Computed values

SCAN+rVV10 predicts that Mg2ScWS5O (P1) has a calculated band gap of 0.00 eV.

DD-RSH-CAM predicts that ordered K<sub>0.5</sub>Rb<sub>0.5</sub>GaF<sub>3</sub> (#1) has a calculated band gap of 9.11 eV.

HSE06 predicts that HgSc2SeTe3 (P1) has a calculated band gap of 1.73 eV.

BLYP+D3(BJ) predicts that MgCs<sub>2</sub>I<sub>2</sub>Cl<sub>2</sub> (#139) has a calculated band gap of 3.41 eV.